{"formula": "Zr₃₆TiAl₁₇C₁₈", "sg": "P-6m2", "xc": "r²SCAN", "G [GPa]": 93, "E [GPa]": 224}
{"formula": "Mn₄Co₄Rh₄SnSb₃", "sg": "Cmmm", "xc": "r²SCAN", "G [GPa]": 79, "E [GPa]": 206}
{"formula": "CoFeN", "sg": "P4mm", "xc": "r²SCAN", "G [GPa]": 93, "E [GPa]": 238}
{"formula": "LiMoO₂", "sg": "Fd-3m", "xc": "r2SCAN+U", "G [GPa]": 35, "E [GPa]": 95}